Simulation summary

compound, space group, system, theory, remark, result
electron-induced dipolar dissociation (DD) of an isolated W(C6H6) molecule into [C6H6]⁺ and W⁻, -, -, r2SCAN-D4//ωB97X-D3(BJ), not checked against measurements; a ground state's spin is unsure, thermochemical threshold Eth(0 K) 10.10 eV
2H-molybdenum diselenide, "P6_3/mmc, #194", interstitial hydrogen atom, HSE06, not checked against measurements, (+/0) charge transition level above the VBM 0.92 eV; donor ionization energy (+/0) 0.49 eV
the Σ3 (33-2)/(-1 -1 14)[1-10] asymmetric tilt grain boundary in bcc Mo, -, -, r2SCAN, not checked against measurements, ideal work of separation 5.41 J m⁻²
P42/nmc tetragonal HfO2 containing 3.12% carbon on the metal sites, -, "fully relaxed, single Hf31CO64 SQS", HSE06 on r2SCAN+rVV10 geometries, "not checked against measurements; the tetragonal cell is distorted, and is tetragonal only on average", "top of the occupied states relative to that of the polar Pca2_1 phase, anion-aligned -0.20 eV; CBM relative to the polar Pca21 phase's CBM, anion-aligned 0.36 eV"
alpha-quartz silica, -, "rhenium-on-silicon substitution, spin state with total moment 4 μB for defect charge -1 and 3 μB for defect charge -2, metastable form of the defect at charge -1", HISS, one vibration describes it poorly; such values missed their lab check, "Huang-Rhys parameter for charge state -1, from the relaxed geometry of charge state -2 89; effective vibrational quantum ħΩ at charge -1 along the generalized coordinate Q between charge states -1 and -2 36 meV; Huang-Rhys parameter for charge state -2, from the relaxed geometry of charge state -1 55; effective vibrational quantum ħΩ at charge -2 along the generalized coordinate Q between charge states -1 and -2 43 meV; PL FWHM (0 K, hole capture, initial charge -2) 0.53 eV"
bare Cu(111), -, "reaction [C5HF6O2]* + Ru(tmm)(CO)3 → [C5HF6O2]Ru(tmm)(CO)2* + CO (Ru(tmm)(CO)3 = tricarbonyl(trimethylenemethane)ruthenium) at a full inhibitor layer of hexafluoroacetylacetone (enol) (bound by Hhfac → C5HO2F6* + ½ H2; 2.7 per nm²), 1.48 nm² cell", r2SCAN+rVV10, an unconfirmed saddle, "dTS(Ru–O), reacting atoms 2.58 Å; dTS(Ru–C), reacting atoms 2.75 Å"
"Cu2O(100) with a bridging OH density of 5.6 nm⁻², as a model of the native oxide on Cu", -, "reaction O-H* + Hf(NMe2)4 → O-Hf(NMe2)3* + HNMe2 (Hf(NMe2)4 = tetrakis(dimethylamido)hafnium) at a full inhibitor layer of 3-hexyne (bound by hexyne + H* → C6H11*; 2.8 per nm²), less one molecule per cell,, slab cell with a surface area of 1.43 nm²", r2SCAN+rVV10, -, Bader charge on the reacting O atom in the transition state -1.19 e; Bader charge on the reacting H atom in the transition state 0.53 e; Bader charge on the reacting Hf atom in the transition state 2.42 e; Bader charge on the reacting N atom in the transition state -1.26 e
c-silicon, -, "indium-aluminum pair (In_Si–Al_Si), global-minimum configuration found for each charge state", DD-r2SCAN, -, "acceptor ionization energy (0/-) 0.55 eV; pressure dependence of the (0/-1) level above EV, d(ET − EV)/dP -4 meV/GPa; rate of change with pressure of EC − ET for the (0/-1) level -13 meV/GPa"